Sr2Cu3Zn8Al6(10-11) slab [#166]
functional: GGA-PBEsol
surface energy γ: 1.07 J/m2

tungsten dinitride(211) slab [#227]
functional: r2SCAN meta-GGA
remark: may be polar
surface energy γ: 1.43 J/m2